1. clean (001)-oriented C54 TiSi2 surface, surface Ti atom (bonded to 8 Si, and to Cl of the adsorbate; 0.1 Å above the adsorbate-free surface's top heavy atom; one of 4 alike) beside reacted GeCl4 (split into Ge (on Si) and 4 × Cl (on Ti)), θ = 0.64 nm⁻²: r2SCAN+rVV10 (remark: the thin slab distorts; the surface is metastable, as it has a lower form; other products may be lower) shortest Ti–Si bond length 2.60 Å, largest bond length d(Ti–Si) 2.82 Å, Ti(surface)-Cl(adsorbate) bond distance 2.26 Å